At the r2SCAN-D4//PBE0-D3(BJ) level, the gas-phase reaction Si(NMe2)3(NiPr2) → SiH(NMe2)3 + iPrN=CMe2 (remark: not checked against measurements) shows a Δ‡H at 298 K (one step) of 288.0 kJ mol⁻¹.
According to ωB97M-V//ωB97X-D3(BJ), the gas-phase reaction HfCl4 + Si(NH2)(OSiH3)3 → Hf(NH2)Cl3 + SiCl(OSiH3)3 (second reactant: a molecular model of an amino group on oxide; surface modeled: silicon oxynitride) (remark: not checked against measurements; the saddle lies below the separated products; another of the model's groups binds in the highest saddle, which may lie too low) has an activation enthalpy at 298 K relative to the separated reactants on the singlet surface of -7.3 kJ mol⁻¹.